According to r²SCAN, Al on the Si site (next to 2 C) in SnSi4C2Ge3 (space group Cm, #8) (substitution level 1/12) has a lattice constant a of 6.385 Å, a lattice constant b of 18.52 Å, a lattice constant c of 3.541 Å, a mean distance from the doped site to its 2 nearest neighbours of 2.129 Å and a change in volume per atom of 0.668 %.

At the r²SCAN+D3(BJ) level, P on the N site (next to 1 S and 1 V) in VS2N3Cl2 (space group P-1, #2) (P doping level: 8.33%) shows a lattice constant a of 5.624 Å, a lattice constant b of 7.220 Å, a lattice constant c of 7.743 Å, a mean distance from the doped site to its 2 nearest neighbours of 2.164 Å and a change in volume per atom of 4.358 %.

According to GGA-PBEsol, Er substituting for In (site 2 of 2) in In2Al3N5 (space group R3m) (1 in 6) has a lattice constant a of 3.250 Å, a lattice constant c of 40.84 Å, a mean distance from the doped site to its 4 nearest neighbours of 2.149 Å and a change in volume per atom of 0.504 %.

According to r²SCAN, Hf6MoAl (space group I4/mmm, #139) has a lattice constant a of 4.566 Å, a lattice constant c of 15.64 Å, a density of 12.16 g/cm³, a mean distance to the nearest neighbour of 2.946 Å and a shortest distance between two atoms of 2.885 Å.

According to r²SCAN, Ru on the Fe site (3-fold site) in Fe2SnBiO6 (space group R3, #146) (substitution level 1/8) (remark: not the ground state) has a lattice constant a of 5.454 Å, a lattice constant c of 14.19 Å, a mean distance from the doped site to its 3 nearest neighbours of 2.062 Å and a change in volume per atom of -0.367 %.

At the r²SCAN+rVV10 level, Al on the Ti site (site 2 of 2) in ZnPbTi4N2 (space group P-6m2, #187) (substitution level 1/16) shows a lattice constant a of 3.085 Å, a lattice constant c of 13.48 Å, a mean distance from the doped site to its 3 nearest neighbours of 1.976 Å and a change in volume per atom of -0.009 %.

According to GGA-PBEsol, S substituting for C in PuNiC2 (space group Amm2) (12.5% S) has a lattice constant a of 3.593 Å, a lattice constant b of 4.587 Å, a lattice constant c of 6.073 Å, a mean distance from the doped site to its nearest neighbour of 1.789 Å and a change in volume per atom of 4.683 %.

At the GGA-PBEsol level, a (110) thin film of PdAu8 (thickness ≈ 12 Å, indexed as {100} in the underlying cubic cell) shows a lattice constant a of 4.073 Å, a lattice constant b of 12.15 Å, a mean distance to the nearest neighbour of 2.827 Å and a height between the outermost atoms of 10.04 Å.

At the r²SCAN level, Ta substituting for Cu in Cu (space group Fm-3m) (1 in 27) shows a lattice constant a of 3.608 Å, a mean distance from the doped site to its 12 nearest neighbours of 2.586 Å and a change in volume per atom of 2.809 %.

At the r²SCAN level, Sc6Ga2O (space group Fm-3m, #225) shows a lattice constant a of 8.740 Å.

At the r²SCAN level, Ag on the Pd site (site 2 of 3) in IrPd5 (space group P-6m2, #187) (substitution level 1/45) shows a lattice constant a of 2.747 Å, a lattice constant c of 13.65 Å, a mean distance from the doped site to its 12 nearest neighbours of 2.783 Å and a change in volume per atom of 0.233 %.

According to HSE, O substituting for F (next to 1 Al) in Na2MgAlF7 (space group Imma) (1 in 28) has a lattice constant a of 7.078 Å, a lattice constant b of 10.04 Å, a lattice constant c of 7.370 Å, a mean distance from the doped site to its nearest neighbour of 1.880 Å and a change in volume per atom of 0.617 %.

At the r²SCAN level, Ca on the Cu site in stannite copper cadmium tin sulfide (space group I-42m, #121) (substitution level 1/8) shows a lattice constant a of 5.648 Å, a lattice constant c of 11.12 Å, a mean distance from the doped site to its 4 nearest neighbours of 2.664 Å and a change in volume per atom of 4.583 %.

At the GGA-PBEsol level, Cr5Ir (space group P4/mmm, #123) shows a lattice constant a of 2.817 Å and a lattice constant c of 8.836 Å.

At the r²SCAN level, MgCdZn2S4 (space group P3m1, #156) shows a lattice constant a of 3.934 Å and a lattice constant c of 12.96 Å.

At the r²SCAN level, Sn substituting for Al (site 1 of 3) in Co4CuAl5 (space group P4/mmm) (20% Sn) shows a lattice constant a of 2.847 Å, a lattice constant c of 15.17 Å, a mean distance from the doped site to its 8 nearest neighbours of 2.666 Å and a change in volume per atom of 6.290 %.

According to HSE06+D3, InAlS2Se (space group Cmc2_1, #36) has a lattice constant a of 3.838 Å, a lattice constant b of 19.88 Å, a lattice constant c of 6.184 Å, a density of 4.010 g/cm³, a mean distance to the nearest neighbour of 2.331 Å and a mean distance from In to its 6 nearest neighbours of 2.650 Å.

At the r²SCAN level, Ca2AuGa (space group P4/mmm, #123) shows a lattice constant a of 3.595 Å and a lattice constant c of 7.421 Å.

According to r²SCAN, TiCo4Al3 (space group I4/mmm, #139) has a lattice constant a of 4.044 Å and a lattice constant c of 11.48 Å.

At the r²SCAN level, S on the F site in a sheet of AcFBrI (substitution level 1/9) shows a lattice constant a of 4.483 Å, a height between the outermost atoms of 4.328 Å, a mean distance from the doped site to its 3 nearest neighbours of 2.824 Å and a change in area per atom of 3.047 %.

At the r²SCAN level, Ta substituting for Cu (site 1 of 2) in Cu3Nb2O8 (space group P-1) (1 in 6) (remark: not the ground state) shows a lattice constant a of 5.661 Å, a lattice constant b of 5.707 Å, a lattice constant c of 5.784 Å, a mean distance from the doped site to its 4 nearest neighbours of 1.980 Å and a change in volume per atom of 6.013 %.

According to r²SCAN+D3(BJ), YPSe4 (space group P-1, #2) has a lattice constant a of 6.673 Å, a lattice constant b of 6.858 Å and a lattice constant c of 7.131 Å.

According to r²SCAN, Sn substituting for Ga (10-fold site) in Sr2Ga3 (space group Fdd2) (1 in 18) has a lattice constant a of 10.59 Å, a lattice constant b of 15.78 Å, a lattice constant c of 6.358 Å, a mean distance from the doped site to its 10 nearest neighbours of 3.223 Å and a change in volume per atom of 1.322 %.

According to r²SCAN+D3(BJ), Sb on the Te site (6-fold site) in Te4O9 (space group R-3, #148) (substitution level 1/8) has a lattice constant a of 9.338 Å, a lattice constant c of 14.33 Å, a mean distance from the doped site to its 6 nearest neighbours of 1.978 Å and a change in volume per atom of -0.583 %.